First-principles data

Al2Ga2Te2SeS, 2D sheet
functional: DFT (PBE)
remark: doubtful: it includes the strain energy of another functional's geometry
enthalpy of mixing from the two-dimensional end members Ga4Te2SeS and Al4Te2SeS of the same structure type: -8.598 meV/atom

Al3Ga5Te4Se2S2, 2D sheet
functional: PBE+D3
remark: doubtful: it includes the strain energy of another functional's geometry
enthalpy of mixing from the two-dimensional end members Ga4Te2SeS and Al4Te2SeS of the same structure type: -9.254 meV/atom